Simulation summary

## ZrSiO4 in the amorphous state, reaction Si-O + NH3 → Si-NH2 + H-O of one molecule with one Si-O bond, encounter complex at a typical 1.68 Å bond, attacked Si 4-fold coordinated by O, leaving O bound to 2 Si and 1 Zr at 87° and 123° to the bond
r2SCAN+rVV10 results
remark: a learned potential made the glass; other bonds change too
distance from the attacked Si to the leaving O: 1.68 Å
distance from the attacked Si to the molecule's N: 3.47 Å
distance from the molecule's N to the transferred H: 1.02 Å
distance from the leaving O to the transferred H: 3.54 Å